DFT results

When V₂TaNbSi₄ [Pmmm] (at 8 GPa) is calculated with DFT (PBE), the N(E) within ~0.2 eV of E_F is 0.574 states/eV per atom.
When Sn₃Mg₅Na₂ [I4/mmm] (+0.75% (001) biaxial strain) is calculated with TPSS, the N(E) within ~0.2 eV of E_F is 0.319 states/eV per atom.
When Cr₂CaPAs [P3m1] (at 4 GPa) is calculated with DFT (PBEsol), the N(E) within ~0.2 eV of E_F is 0.867 states/eV per atom, the near-E_F spin polarization is 1.22 % and the maximum site-projected spin moment is 2.481 μB.
When TaSi [I41md] is calculated with WC, the N(E) within ~0.2 eV of E_F is 0.831 states/eV per atom and the ⟨v_F⟩ is 2.449 10⁵ m/s.
We ran DFT (PBE) on TiNb2TaC4 [P2/m] (+1.6% biaxial strain in the (010) plane, other dimensions held) and found that its N(E) within ~0.2 eV of E_F is 0.358 states/eV per atom, its strain energy is 11.59 meV per atom and its mean biaxial stress (tension positive) is 10.70 GPa.
When Ir7Pt [Cmmm] is calculated with PBEsol+SOC, the N(E) within ~0.2 eV of E_F is 1.053 states/eV per atom.
We ran DFT (PBEsol) on NbLuS₄ [I4̄m2] and found that its N(E) within ~0.2 eV of E_F is 0.140 states/eV per atom.
When ZnCuZr₂Si₄ [P4̄m2] is calculated with rSCAN, the N(E) within ~0.2 eV of E_F is 0.140 states/eV per atom.
We ran PBE+D3(BJ) on SnOS [P4/nmm] and found that its N(E) within ~0.2 eV of E_F is 0.435 states/eV per atom.
We ran r²SCAN+rVV10 on CuCo₆ [R3̄m] (+2% (0001) biaxial strain) and found that its N(E) within ~0.2 eV of E_F is 0.660 states/eV per atom, its near-E_F spin polarization is -60.48 % and its maximum site-projected spin moment is 1.939 μB.
When In₂Au [Fm3̄m] is calculated with DFT (PBE), the N(E) within ~0.2 eV of E_F is 0.351 states/eV per atom and the ⟨v_F⟩ is 11.45 10⁵ m/s.
When AlCoTa [Cmmm] (at 1.5 GPa) is calculated with DFT (PBE), the N(E) within ~0.2 eV of E_F is 0.811 states/eV per atom.
We ran rev-vdW-DF2 on LiO₈ [C2/m] ((001) biaxial strain, ε_∥ = +2%, ε_⊥ = 0) and found that its N(E) within ~0.2 eV of E_F is 0.404 states/eV per atom, its strain energy is 2.742 meV per atom and its mean biaxial stress (tension positive) is 1.913 GPa.
We ran DFT (PBEsol) on ZrHf2IrSi4 [Pm] and found that its N(E) within ~0.2 eV of E_F is 0.375 states/eV per atom.
When SnInAgCu [P3m1] is calculated with DFT-LDA, the N(E) within ~0.2 eV of E_F is 0.370 states/eV per atom and the ⟨v_F⟩ is 9.875 10⁵ m/s.
When In₂NSb [P4̄m2] is calculated with vdW-DF-C09 (remark: doubtful), the N(E) within ~0.2 eV of E_F is 0.389 states/eV per atom and the ⟨v_F⟩ is 5.346 10⁵ m/s.